Calculated properties

In2GaAl3P6 [#157]
functional: GFN1-xTB (tight binding)
longitudinal wave velocity of the polycrystalline aggregate: 5.743 km s⁻¹
S-wave velocity of the polycrystalline material: 3.043 km s⁻¹
θ_D from the mean sound velocity: 355.8 K